Simulation summary

1. Mg1 O2 Zn1 in No. 156, P3m1 order with 33% unlike pairs: r²SCAN energy relative to the P3m1 order with 17% unlike pairs -1.681 meV/atom